First-principles data

crystal  symmetry  case  method  remark  result
rhombohedral Fe3CoNi  R3m  -  MEAM (force field)  -  lowest zone-center optical phonon frequency (negative if imaginary) 71.03 cm^-1
VCoSi  Pnma  +3% biaxial strain in the (001) plane, other dimensions held  GGA-PBEsol  -  E(ε) − E(0) 31.35 meV atom⁻¹; average in-plane normal stress (+ tensile, − compressive) 13.33 GPa
trigonal IrCuAl  P3m1  -  PET-OMat-S (machine-learned potential)  -  average volume per atom 14 A^3/atom
orthorhombic In2GaP2As  Imm2  +0.75% biaxial strain parallel to (001)  PBE+D3  -  calculated energy gap 0.2 eV
MnFe2Ni9  Cmmm  -1.5% biaxial strain in the (100) plane  MEAM (force field)  -  E(ε) − E(0) 5.339 meV atom⁻¹; average in-plane normal stress (+ tensile, − compressive) -5.129 GPa
B3AlN2P2  P3m1  -  GGA-PBEsol  without LO-TO splitting  highest optical phonon frequency at Γ 978 cm^-1
Sn3PtSe8  P-3m1  -0.8% biaxial strain in the (0001) plane  r²SCAN+rVV10  -  lattice constant a 3.771 Å; lattice parameter c 24.30 Å; crystallographic density Dx 6.565 g/cc; average nearest-neighbor distance 2.657 Å; shortest Sn–X distance (X in the first shell) 2.700 Å; longest Sn–X distance (X = first-shell neighbor) 2.701 Å
BaPbZr2O6  Amm2  -3% biaxial strain in the (100) plane  HSE06@PBE  -  calculated energy gap 4.8 eV
RuCuAl  F-43m  -  GGA-PBE  -  lattice constant a 5.677 Å; crystallographic density Dx 6.956 g/cc; average nearest-neighbor distance 2.458 Å; shortest Ru–X distance (X in the first shell) 2.458 Å; longest Ru–X distance (X = first-shell neighbor) 2.458 Å
trigonal ordered MoS1.5Se0.5  P3m1  shear strain of +3.6% between the [11-20] and [0001] directions  DFT-LDA  without LO-TO splitting  highest optical phonon frequency at Γ 468 cm^-1
orthorhombic ordered In0.5Ga0.5Se  I222  +0.75% biaxial strain parallel to (001)  GGA-PBE  doubtful: the gap is so narrow that the bands may be crossed or inverted  calculated Eg (direct) 0.048 eV
rhombohedral ordered Ta0.2Nb0.8N  R-3m  -  GGA-PBEsol  -  calculated energy gap 0.0 eV
cubic Li2NdIn  Fm-3m  -  GGA-PBE  not the ground state  crystallographic density Dx 5.113 g/cc; average nearest-neighbor distance 3.065 Å; lattice constant a 7.078 Å; ⟨dNN⟩ (Nd site, 8-fold coordination) 3.065 Å
Sn2Cd2SeTe3  Pm  on the lattice of Sn2Ge2SeTe3  rev-vdW-DF2  -  average nearest-neighbor distance 2.938 Å; ⟨dNN⟩ (Cd site, 3-fold coordination) 3.010 Å
rhombohedral Sn5Ge4C  R3m  -  GFN1-xTB (tight binding)  -  bulk elastic modulus 68 GPa
Ga3SbN4  Amm2  -  revTPSS  -  density of states N(E) averaged over approximately EF ± 0.2 eV 0.227 states/eV per atom